- (100)-oriented Ta10W surface (C2/m), 17.5 Å film: HSE06 hybrid DFT calculated bandgap energy 0.00 eV
- Mg3Y3RhPd2 (P-62m): PBEsol+DMFT long-time d-shell moment in the paramagnet (maximum over sites) 0.027 μB, largest instantaneous d-shell magnetic moment 1.002 μB, m*/m_band 1.007
- NiAg6Zn (P4/mmm): DFT-LDA electronic DOS in a window of about ±0.4 eV centered on the Fermi energy 0.426 states/eV per atom
- (100)-oriented WPtCu surface (P4/nmm), 5.5 Å film: PET-OMat-S (machine-learned potential) surface energy σ 2.12 J m-2
- (001)-oriented Ba2NbN3 surface (C2/c), 6.6 Å film: HSE06 hybrid DFT calculated bandgap energy 2.59 eV
- VNi (Pnma), Ta at the vanadium position (10-fold site), 1 in 16: r2SCAN meta-GGA substitution energy E_sub -0.05 eV
- TiIrZnGa (F-43m): DFT-LDA calculated largest spacing between adjacent energy levels near the Fermi level 0.374 eV, calculated HOMO-LUMO gap 0.374 eV
- Pt2Pd7 (P-31m), neutral Pd-site vacancy (next to 10 Pd and 2 Pt), 27-atom cell: HSE06 hybrid DFT electronic DOS in a window of about ±0.4 eV centered on the Fermi energy 1.177 states/eV per atom